gaseous In(C5Me5)⁻, doublet, anion of: (pentamethylcyclopentadienyl)indium by ωB97X-D3(BJ) (remark: the ion is at best metastable) -> net atomic charge of indium in the Hirshfeld scheme -0.22 e, Hirshfeld charge on the pentamethylcyclopentadienyl ligand -0.78 e, Hirshfeld spin on In 0.80, Hirshfeld spin population on the pentamethylcyclopentadienyl ligand 0.19
gaseous InBr3(NCMe)⁻, doublet, in loosely held pieces, anion of: (acetonitrile)tribromoindium by ωB97X-D3(BJ) -> net atomic charge of indium in the Hirshfeld scheme 0.22 e, Hirshfeld charge per Br atom -0.37 e, Hirshfeld spin on In 0.65, integrated spin density on each Br atom (Hirshfeld partitioning) 0.12
gaseous InEtCl2⁺, doublet, cation of: dichloro(ethyl)indium by ωB97X-D3(BJ) -> net atomic charge of indium in the Hirshfeld scheme 0.82 e, ethyl ligand charge (Hirshfeld) 0.36 e, Hirshfeld charge per Cl atom -0.09 e, Hirshfeld spin on In 0.14, ethyl ligand spin population from Hirshfeld analysis 0.71, integrated spin density on each Cl atom (Hirshfeld partitioning) 0.07
gaseous InCp, name: (cyclopentadienyl)indium by ωB97X-D3(BJ) -> net atomic charge of indium in the Hirshfeld scheme 0.29 e, net Hirshfeld charge on the C₅H₅ ligand -0.28 e
gaseous InBr3(py)⁺, doublet, cation of: tribromo(pyridine)indium by ωB97X-D3(BJ) -> net atomic charge of indium in the Hirshfeld scheme 0.57 e, lowest Br Hirshfeld atomic charge -0.11 e, most positive Hirshfeld charge on a single Br atom 0.04 e, Hirshfeld charge on the pyridine ligand 0.45 e, Hirshfeld spin on In 0.01, lowest Hirshfeld spin population on a single Br atom 0.00
gaseous InMe(nPr)⁻, singlet, anion of: methyl(propyl)indium by ωB97X-D3(BJ) -> net atomic charge of indium in the Hirshfeld scheme -0.16 e, Hirshfeld charge of the methyl ligand -0.41 e, Hirshfeld charge on the propyl ligand -0.44 e
gaseous InF3(C2H4)⁻, doublet, anion of: (ethylene)trifluoroindium by ωB97X-D3(BJ) -> net atomic charge of indium in the Hirshfeld scheme 0.61 e, Hirshfeld charge per F atom -0.44 e, Hirshfeld partial charge on the coordinated ethylene -0.29 e, Hirshfeld spin on In 0.11, integrated spin density on each F atom (Hirshfeld partitioning) 0.01, Hirshfeld spin population on the ethylene ligand 0.86
gaseous In(NMe2)⁺, doublet, cation of: (dimethylamido)indium by ωB97X-D3(BJ) -> net atomic charge of indium in the Hirshfeld scheme 0.68 e, Hirshfeld group charge q(NMe₂) 0.32 e, Hirshfeld spin on In 0.02, spin population (Hirshfeld) on N(CH3)2 0.98
gaseous InCl2(NMe3)⁻, singlet, anion of: dichloro(trimethylamine)indium by ωB97X-D3(BJ) -> net atomic charge of indium in the Hirshfeld scheme 0.03 e, Hirshfeld charge per Cl atom -0.49 e, Hirshfeld charge on the trimethylamine ligand -0.05 e
gaseous InH3(NH3)⁻, doublet, in loosely held pieces, anion of: amminetrihydridoindium by ωB97X-D3(BJ) -> net atomic charge of indium in the Hirshfeld scheme -0.25 e, Hirshfeld spin on In 0.83
gaseous InMe2(OMe)⁺, doublet, cation of: methoxodimethylindium by ωB97X-D3(BJ) -> net atomic charge of indium in the Hirshfeld scheme 0.80 e, net Hirshfeld charge of each methyl (CH3) ligand -0.02 e, Hirshfeld (stockholder) charge of coordinated methoxide 0.25 e, Hirshfeld spin on In 0.01, Hirshfeld spin density on each methyl ligand 0.01, sum of Hirshfeld atomic spin populations over the methoxo ligand 0.98
gaseous In(SiH3)3⁺, doublet, cation of: tris(silyl)indium by ωB97X-D3(BJ) -> net atomic charge of indium in the Hirshfeld scheme 0.48 e, least positive Hirshfeld charge on one silyl ligand 0.12 e, most positive Hirshfeld charge on one silyl ligand 0.21 e, Hirshfeld spin on In 0.31, lowest Hirshfeld spin population on one silyl ligand 0.00, highest Hirshfeld spin population on one silyl ligand 0.39
gaseous In(OAc)2, name: bis(acetato)indium by ωB97X-D3(BJ) -> net atomic charge of indium in the Hirshfeld scheme 0.57 e, Hirshfeld charge on each acetato ligand -0.28 e, Hirshfeld spin on In 0.75, Hirshfeld spin population on each acetato ligand 0.12
gaseous InCl3(AsH3)⁻, doublet, in loosely held pieces, anion of: (arsine)trichloroindium by ωB97X-D3(BJ) -> net atomic charge of indium in the Hirshfeld scheme 0.26 e, Hirshfeld charge per Cl atom -0.40 e, Hirshfeld spin on In 0.66, integrated spin density on each Cl atom (Hirshfeld partitioning) 0.10
gaseous InCl2(OMe), name: dichloro(methoxo)indium by ωB97X-D3(BJ) -> net atomic charge of indium in the Hirshfeld scheme 0.73 e, lowest Cl Hirshfeld atomic charge -0.24 e, most positive Hirshfeld charge on a single Cl atom -0.23 e, Hirshfeld (stockholder) charge of coordinated methoxide -0.26 e
gaseous InH2(OH), name: dihydrido(hydroxo)indium by ωB97X-D3(BJ) -> net atomic charge of indium in the Hirshfeld scheme 0.57 e, algebraically smallest Hirshfeld (stockholder) charge on one hydrogen atom bound solely to the central indium -0.13 e, highest Hirshfeld (stockholder) charge on a single-atom hydrogen ligand of the indium center -0.12 e, OH group charge (Hirshfeld) -0.31 e
gaseous InMe2(nPr), name: dimethyl(propyl)indium by ωB97X-D3(BJ) -> net atomic charge of indium in the Hirshfeld scheme 0.57 e, net Hirshfeld charge of each methyl (CH3) ligand -0.20 e, Hirshfeld charge on the propyl ligand -0.17 e
gaseous InH(OMe)2⁻, doublet, anion of: hydridodimethoxoindium by ωB97X-D3(BJ) -> net atomic charge of indium in the Hirshfeld scheme 0.19 e, Hirshfeld partial charge on the terminal hydrogen bound to the central indium -0.20 e, Hirshfeld partial charge of each methoxide ligand -0.49 e, Hirshfeld spin on In 0.71, Hirshfeld spin population of the monatomic H ligand on the central In 0.11, ρ<sub>spin</sub>(Hirshfeld) per OMe ligand 0.08
gaseous In(OSiH3)⁺, doublet, cation of: (siloxo)indium by ωB97X-D3(BJ) -> net atomic charge of indium in the Hirshfeld scheme 1.00 e, Hirshfeld charge on the siloxo ligand 0.00 e, Hirshfeld spin on In 0.57, Hirshfeld spin population on the siloxo ligand 0.42
gaseous InMe2Cl⁺, doublet, cation of: chlorodimethylindium by ωB97X-D3(BJ) -> net atomic charge of indium in the Hirshfeld scheme 0.82 e, Hirshfeld charge q of the least positively charged methyl ligand 0.06 e, maximum Hirshfeld charge on a single methyl ligand 0.24 e, net atomic charge of chlorine in the Hirshfeld scheme -0.12 e, Hirshfeld spin on In 0.13, lowest methyl ligand spin population (Hirshfeld) 0.09
gaseous InF(OH)2⁻, doublet, anion of: fluorodihydroxoindium by ωB97X-D3(BJ) -> net atomic charge of indium in the Hirshfeld scheme 0.30 e, net atomic charge of fluorine in the Hirshfeld scheme -0.47 e, sum of the O and H Hirshfeld charges in each hydroxo ligand -0.41 e, Hirshfeld spin on In 0.75, Hirshfeld spin on F 0.06, spin population of each hydroxido ligand (Hirshfeld) 0.10
gaseous InEt2(hmds)⁻, doublet, anion of: (bis(trimethylsilyl)amido)diethylindium (INCA-1) by ωB97X-D3(BJ) -> net atomic charge of indium in the Hirshfeld scheme 0.28 e, q<sub>Hirshfeld</sub> per Et ligand -0.33 e, Hirshfeld charge on the bis(trimethylsilyl)amido ligand -0.63 e, Hirshfeld spin on In 0.62, Hirshfeld spin population on each ethyl ligand 0.12, Hirshfeld spin population on the bis(trimethylsilyl)amido ligand 0.15
gaseous InCl(NMe3)⁺, doublet, cation of: chloro(trimethylamine)indium by ωB97X-D3(BJ) -> net atomic charge of indium in the Hirshfeld scheme 0.68 e, net atomic charge of chlorine in the Hirshfeld scheme -0.17 e, Hirshfeld charge on the trimethylamine ligand 0.49 e, Hirshfeld spin on In 0.67, Hirshfeld spin on Cl 0.16, Hirshfeld spin population on the trimethylamine ligand 0.17
gaseous InCl3(CO)⁻, doublet, anion of: carbonyltrichloroindium by ωB97X-D3(BJ) (remark: the ion is at best metastable) -> net atomic charge of indium in the Hirshfeld scheme 0.44 e, Hirshfeld charge per Cl atom -0.38 e, q<sub>Hirshfeld</sub>(CO) -0.30 e, Hirshfeld spin on In 0.23, integrated spin density on each Cl atom (Hirshfeld partitioning) 0.06, Hirshfeld ρ<sub>s</sub>(CO ligand) 0.65
gaseous InCl(NH2)⁻, singlet, anion of: amidochloroindium by ωB97X-D3(BJ) -> net atomic charge of indium in the Hirshfeld scheme -0.06 e, net atomic charge of chlorine in the Hirshfeld scheme -0.53 e, Hirshfeld charge on the NH2 ligand -0.41 e
gaseous InF⁻, doublet, anion of: indium monofluoride by ωB97X-D3(BJ) -> net atomic charge of indium in the Hirshfeld scheme -0.50 e, net atomic charge of fluorine in the Hirshfeld scheme -0.50 e, Hirshfeld spin on In 0.97, Hirshfeld spin on F 0.03
gaseous InMe2(GeH3)⁻, doublet, anion of: (germyl)dimethylindium by ωB97X-D3(BJ) -> net atomic charge of indium in the Hirshfeld scheme 0.08 e, net Hirshfeld charge of each methyl (CH3) ligand -0.33 e, Hirshfeld charge on the germyl ligand -0.41 e, Hirshfeld spin on In 0.71, Hirshfeld spin density on each methyl ligand 0.08, Hirshfeld spin population on the germyl ligand 0.13
gaseous InMeEt, name: ethyl(methyl)indium by ωB97X-D3(BJ) -> net atomic charge of indium in the Hirshfeld scheme 0.39 e, Hirshfeld charge of the methyl ligand -0.20 e, ethyl ligand charge (Hirshfeld) -0.18 e, Hirshfeld spin on In 0.69, Hirshfeld spin population on CH₃ 0.14, ethyl ligand spin population from Hirshfeld analysis 0.17
gaseous InI2⁺, singlet, cation of: indium diiodide by ωB97X-D3(BJ) -> net atomic charge of indium in the Hirshfeld scheme 0.73 e, Hirshfeld charge per I atom 0.14 e
gaseous InF(OH), name: fluoro(hydroxo)indium by ωB97X-D3(BJ) -> net atomic charge of indium in the Hirshfeld scheme 0.63 e, net atomic charge of fluorine in the Hirshfeld scheme -0.37 e, OH group charge (Hirshfeld) -0.26 e, Hirshfeld spin on In 0.70, Hirshfeld spin on F 0.10, Hirshfeld spin density on the hydroxide ligand 0.20
gaseous InH3(AsH3)⁻, doublet, anion of: (arsine)trihydridoindium by ωB97X-D3(BJ) -> net atomic charge of indium in the Hirshfeld scheme 0.02 e, net Hirshfeld charge on each monatomic H ligand of the central In -0.22 e, Hirshfeld charge on the arsine ligand -0.36 e, Hirshfeld spin on In 0.32, Hirshfeld spin population per terminal H on the central In 0.02, Hirshfeld spin population on the arsine ligand 0.59
gaseous InMe2(CH2SiMe3)⁺, doublet, cation of: dimethyl(trimethylsilylmethyl)indium by ωB97X-D3(BJ) -> net atomic charge of indium in the Hirshfeld scheme 0.71 e, net Hirshfeld charge of each methyl (CH3) ligand -0.04 e, Hirshfeld charge on the trimethylsilylmethyl ligand 0.38 e, Hirshfeld spin on In 0.13, Hirshfeld spin density on each methyl ligand 0.04, Hirshfeld spin population on the trimethylsilylmethyl ligand 0.79